Calculated properties

Cl5 In7 Te8 (#150)
functional: DFT-HSE06
computed electronic band gap: 1.62 eV

Ag1 Mo1 S4 Ta1 (#63)
functional: DFT-HSE06
computed electronic band gap: 0.85 eV

Na3Sb3O6(AsO4)2 (P21/c)
functional: DFT-HSE06
computed electronic band gap: 3.62 eV

Ba1 F6 Ge1 (#166)
functional: DFT-HSE06
computed electronic band gap: 8.56 eV

AgVO3 (Pnma)
functional: DFT-r2SCAN
computed electronic band gap: 1.41 eV

Sr2BiFeSb2O12 (P312)
functional: DFT-HSE06
computed electronic band gap: 2.63 eV

Al2 N4 Si1 Zn1 (#31)
functional: DFT-HSE06
computed electronic band gap: 5.19 eV

F2 S1 Zn2 (#137)
functional: DD-r²SCANH with spin-orbit coupling
computed electronic band gap: 4.64 eV